Simulation summary

Crystal  Space group  Theory  Result
Ba6SrMg5 intermetallic  Immm  r²SCAN  plasma frequency 1.91 eV; rms Fermi velocity 2.57 ×10⁵ m/s; resistivity times mean free path 37.5 ×10⁻¹⁶ Ω m²; lowest plasma frequency 1.57 eV; highest plasma frequency 2.30 eV; resistivity times mean free path along best axis 26.6 ×10⁻¹⁶ Ω m²
N3Sc2Si3Ti4  C2/c  r²SCAN  plasma frequency 3.12 eV; rms Fermi velocity 3.37 ×10⁵ m/s; resistivity times mean free path 19.9 ×10⁻¹⁶ Ω m²; lowest plasma frequency 2.09 eV; highest plasma frequency 3.62 eV; resistivity times mean free path along best axis 16.4 ×10⁻¹⁶ Ω m²
strontium zirconium niobium oxide (Sr2ZrNbO6)  Fm-3m  r²SCAN  plasma frequency 3.52 eV; rms Fermi velocity 5.40 ×10⁵ m/s; resistivity times mean free path 21.4 ×10⁻¹⁶ Ω m²
titanium molybdenum antimonide (TiMoSb4)  Cm  r²SCAN  plasma frequency 0.71 eV; rms Fermi velocity 2.05 ×10⁵ m/s; resistivity times mean free path 225 ×10⁻¹⁶ Ω m²; lowest plasma frequency 0.60 eV; highest plasma frequency 0.81 eV; resistivity times mean free path along best axis 189 ×10⁻¹⁶ Ω m²
BaAg5In2 intermetallic  Immm  r²SCAN  plasma frequency 4.88 eV; rms Fermi velocity 7.21 ×10⁵ m/s; resistivity times mean free path 15.8 ×10⁻¹⁶ Ω m²; lowest plasma frequency 4.33 eV; highest plasma frequency 5.45 eV; resistivity times mean free path along best axis 12.9 ×10⁻¹⁶ Ω m²
ScCu2Zn2Ga2 intermetallic  C2/m  r²SCAN  plasma frequency 5.12 eV; rms Fermi velocity 7.30 ×10⁵ m/s; resistivity times mean free path 14.4 ×10⁻¹⁶ Ω m²; lowest plasma frequency 4.58 eV; highest plasma frequency 5.45 eV; resistivity times mean free path along best axis 12.7 ×10⁻¹⁶ Ω m²
Ti4Mo3Zn intermetallic  Pmmm  r²SCAN  plasma frequency 4.81 eV; rms Fermi velocity 3.60 ×10⁵ m/s; resistivity times mean free path 8.40 ×10⁻¹⁶ Ω m²; lowest plasma frequency 3.31 eV; highest plasma frequency 6.33 eV; resistivity times mean free path along best axis 4.95 ×10⁻¹⁶ Ω m²
barium platinum antimonide (Ba3Pt2Sb3)  Cmcm  r2SCAN+rVV10  plasma frequency 1.94 eV; rms Fermi velocity 4.47 ×10⁵ m/s; resistivity times mean free path 63.4 ×10⁻¹⁶ Ω m²; lowest plasma frequency 0.46 eV; highest plasma frequency 3.11 eV; resistivity times mean free path along best axis 26.2 ×10⁻¹⁶ Ω m²